Computed values

## Li2MgZnH6 [R3]
DFT-r2SCAN results
V/N: 8.9 Å³/atom

## B4PAsSb2 [Amm2], -0.75% biaxial strain in the (010) plane
PET-MAD-S 1.6+D3(BJ) (machine-learned potential) results
V/N: 14.8 Å³/atom